Within BEEF-vdW, the (110) face of Sc₂SbTe (P4/mmm) (14.5 Å thick film) (remark: doubtful: it includes the strain energy of another functional's geometry) is found to have a surface energy σ of 0.44 J/m².